Calculated properties

When Mg replacing Sn (MgSn) in tetragonal Au3SnSb2 (I4/mmm) (1 in every 5 substituted) is calculated with r²SCAN, the length of lattice vector a is 4.001 Å, the unit-cell edge length c is 17.34 Å, the mean dopant-site bond length (CN = 6) is 2.847 Å and the relative variation of the volume per atom is -0.431 %. We ran r²SCAN on tetragonal EuZn2Ga2 (P4/nmm) and found that its theoretical bandgap energy is 0.0 eV. We ran r²SCAN on the (311) facet of L12 VCo3 (6.3 Å thick film) (remark: doubtful) and found that its density of states N(E) averaged over approximately E_F ± 0.2 eV is 0.816 states/eV per atom, its spin polarization near E_F is -66.38 % and its maximum local spin moment is 2.033 μB. We ran rVV10 on a sheet of YFeF6 (C2/m) (2 layers) and found that its ionization potential (IP) is 8.4 eV. When a neutral S monovacancy (VS) (next to 3 Mn) in a sheet of TiMn2S6 (supercell of 27 atoms) is calculated with r²SCAN (remark: doubtful), the vacuum work function is 5.9 eV. We ran SevenNet-0 (machine-learned potential) on orthorhombic Ta3Cu2AuZn6 (Cmmm) (remark: doubtful: it relaxed to a cell whose proportions differ from the given one's by over 8%) and found that its highest phonon frequency at q = 0 for the cell used in the calculation is 210.2 1/cm and its formation energy referenced to the P4/mmm phases of TaCuZn2 and TaAuZn2 is -3.614 meV/atom. When the (001) facet of monoclinic Pd2Au3Sn2 (C2/m) (7.7 Å thick film) is calculated with HSE (remark: doubtful: it includes the strain energy of another functional's geometry), the surface formation energy is 1.0 J m⁻². When orthorhombic SnPbSe2 (Pmc2_1) is calculated with r2SCAN+rVV10 (remark: doubtful: it includes the strain energy of another functional's geometry), the formation energy referenced to the Pnma phases of SnSe and PbSe is 9.805 meV/atom. We ran r²SCAN on Na replacing Pd (NaPd) in cubic PdAl (P2_13) (1 in every 16 substituted) and found that its density of states N(E) averaged over approximately E_F ± 0.4 eV is 0.236 states/eV per atom. When the (10-10) facet of hexagonal Mg2Co3Ga (P6_3/mmc) (12.6 Å thick film) is calculated with PET-OMat-S (machine-learned potential), the surface formation energy is 1.5 J m⁻². We ran r2SCAN+SOC on rhombohedral Hf2Ta5NbC6 (R3m) (two widely spaced dopants) (remark: doubtful: it includes the strain energy of another functional's geometry) and found that its pair association energy (negative favors association) is -0.062 eV. We ran TM on the (110) facet of cubic Mg2AuAg (Fm-3m) (11.5 Å thick film) and found that its vacuum work function is 4.1 eV.